First-principles data

Task: estimate the ωB97M-V//ωB97X-D3(BJ) result for the gas-phase protolysis CoCp2 + HCl → CoCpCl + CpH (remark: this method missed its lab check on activation energies; a lower saddle may exist).
Answer: activation enthalpy at 298 K (from separated reactants, doublet path) 101.1 kJ/mol

Task: estimate the PBE0-D3(BJ) result for the gas-phase reaction [BeF2]2 → 2 BeF2 (remark: not checked against measurements).
Answer: dissociation enthalpy at 298 K 150.2 kJ/mol and reaction entropy at 298 K and 1 bar 141 J/(mol K)

Q: What does RPBE at r2SCAN's lattice give for interstitial N in alpha-quartz SiO2 [P3221] (charge -1, C1 symmetry, local vibrational mode: the only one, mainly a stretch of O-N, in a phonon gap) (remark: its lab check passed, but had no case like this)?
A: The harmonic wavenumber is 959 cm-1.

Task: estimate the ωB97X-D3(BJ) result for gaseous RhClBr2⁺ (quartet, cation of: dibromochlororhodium) (remark: a ground state's spin is unsure; the ion may have a lower form).
Answer: Rh-Cl distance 2.133 Å, shortest Rh-Br distance (center to ligand) 2.226 Å, longest Rh-Br distance (center to ligand) 2.256 Å, Br-Rh-Br angle 104 degrees, smallest Br-Rh-Cl angle 106 degrees and largest Br-Rh-Cl angle 150 degrees

Q: What does HSE06 ΔSCF on r2SCAN geometries give for an In atom (with a share of the trapped electrons; neighbours O at 2.08, 2.16 and 2.19 Å; H at 2.24 Å; nearest metal Zn at 2.56 Å; 1.97 Å from the defect) at an O vacancy holding one H (charge -1; as H on metal; the missing O was bonded to 2 In and 2 Zn; nearest metals Zn at 1.8 Å, In at 2.0 Å, Zn at 2.3 Å, In at 2.7 Å and In at 3.7 Å) in amorphous In-Ga-Zn-O (In:Ga:Zn = 5:1:6) (remark: not checked against measurements; a learned potential made the glass; it may ionize in a larger cell; metals trap two of the electrons, and in HSE06 such forms are almost never as stable as charge +1; without the cell's charged background, about 0.2 eV higher per unit of positive charge)?
A: The core-level In 3d binding-energy shift (relative to its element's mean in the defect-free film) is -0.81 eV.

Q: What does rev-vdW-DF2 give for CH2CHO* → CHCHO* + H* on Mo(321) (remark: this method missed its lab check)?
A: The activation barrier from the adsorbed reactant is 0.50 eV.

Q: What does CCSD(T)//PBE0-D3(BJ) give for the gas-phase reaction SiH2Cl2 → SiH2Cl + Cl (remark: not checked against measurements)?
A: The reaction enthalpy at 298 K is 456.4 kJ/mol.

Q: What does transition-state theory on ωB97M-V//r2SCAN+rVV10 give for the reaction HfCpCl3 → Hf(C5H5)Cl2* + Cl* (HfCpCl3 = trichloro(cyclopentadienyl)hafnium) on hydroxylated monoclinic ZrO2(-111), with 4.5 bridging OH per nm² (1.33 nm² cell, gas at 10 Pa) (remark: r2SCAN+rVV10 missed its lab check on sticking probabilities; includes a rearrangement of the surface)?
A: The Arrhenius activation energy of the reaction from the adsorbed state (250 °C) is 0.82 eV, the log10 of the rate constant of the reaction from the adsorbed state in s⁻¹ (250 °C) is 4.4 and the log10 of the forward rate per site in s⁻¹, ignoring the reverse reaction (250 °C) is 3.9.

Q: What does PBE0-D3(BJ)//ωB97X-D3(BJ) give for gaseous CBrI2 (name: bromodiiodomethyl radical)?
A: The adiabatic ionization energy is 7.58 eV.

Q: What does PBEsol + Boltzmann transport with a constant mean free path give for Al8Mo3 [C2/m] (r2SCAN structure, axes b < a < c) (remark: the same calculation in r2SCAN missed its lab check; its Fermi surface is small, so slight doping could change this greatly; it has a gap, or nearly one, in some functional, so may be no metal)?
A: The apparent carrier density from the size of the mean Hall coefficient at 295 K is 0.0915 ×10²² cm⁻³ and the Hall mobility at 295 K per nm of mean free path is 1.64 cm²/(V s).

Task: estimate the r2SCAN+SOC + Boltzmann transport with a constant mean free path result for bismuth tantalum sulfide (Bi2Ta3S6) [P63/mcm, No. 193] (r2SCAN-relaxed structure) (remark: the same calculation in r2SCAN missed its lab check).
Answer: ordinary weak-field Hall coefficient at 295 K (negative if electron-like) (field along a) 11.4 ×10⁻¹⁰ m³/C, ordinary weak-field Hall coefficient at 295 K (negative if electron-like) (field along c) 17.3 ×10⁻¹⁰ m³/C and ordinary weak-field Hall coefficient at 295 K (negative if electron-like) (averaged over directions) 13.3 ×10⁻¹⁰ m³/C

Task: estimate the r2SCAN result for an O atom (bonded to 2 In and 1 Ga at 1.86 to 2.15 Å) in amorphous InGaZnO4 (cooled at 270 K/ps) (defect-free, quenched sample 1) (remark: such values missed their lab check; a learned potential made the glass).
Answer: quadrupole coupling C_Q of ¹⁷O 3.78 MHz and field-gradient asymmetry η 0.65

Q: What does DLPNO-CCSD(T)/CBS//B3LYP-D4 plus ωB97M-V/SMD solvation give for water attack facilitated by H3PO4(aq) on the SiN_x model cluster Si(NH2)3-NH2 with rupture of the Si–N bond (3 additional explicit water molecules, 1 M etchant, associative mechanism) (remark: this method missed its lab check; in ωB97M-V/SMD it lies below a neighboring minimum, so is no barrier from that side)?
A: The Gibbs energy of the third transition state relative to the separated reactants (2 H transfers, 25 °C) is -11.6 kJ/mol.

Task: estimate the dielectric-dependent range-separated hybrid r2SCAN result for Ag on Pd's site beside a vacancy of Se in free-standing monolayer PdSe2 (pentagonal) (remark: such values missed their lab check).
Answer: transition level above valence band (+1/0) 0.40 eV, transition level below conduction band (+1/0) 2.40 eV, transition level relative to the vacuum level (+1/0) -5.90 eV, transition level above valence band (0/-1) 1.56 eV, transition level below conduction band (0/-1) 1.24 eV and transition level relative to the vacuum level (0/-1) -4.74 eV

Task: estimate the r2SCAN-D4/SMD//B3LYP-D4 result for the aqueous cleavage of the Si-N bond of Si(NHSiH3)2(OH)-NHSiH3 (a cluster model of silicon nitride) by acid hydrolysis with H3O⁺ (3 further explicit waters, etchant at 1 mol/L, associative path) (remark: this method missed its lab check; the change with temperature is unreliable; ωB97M-V's Si-N barriers are far below those from measured etch rates).
Answer: log10 of the Eyring rate per bond in s⁻¹ (80 °C, 1 mol/L of etchant) 3.5 and log10 of the Eyring rate per bond in s⁻¹ (160 °C, 1 mol/L of etchant) 3.4

Task: estimate the RPBE + transition-state theory with a kT/h prefactor result for a C dangling bond back-bonded to three Si atoms near the interface of SiO2 on the polar faces of 4H-SiC (model 2) (0.8 Å into the 4H-SiC from interface 2, the C face, (000-1), of 4H-SiC against SiO2, total charge 0, reaction: C• + H2 → C-H + H) (remark: one path at one site in one model; the same calculation in HSE06 missed its lab check).
Answer: log10 of the zero-point-corrected forward rate per second (at 125 °C) 8.3, log10 of the zero-point-corrected forward rate per second (at 400 °C) 10.4, log10 of the zero-point-corrected reverse rate per second (at 125 °C) 10.2 and log10 of the zero-point-corrected reverse rate per second (at 400 °C) 11.6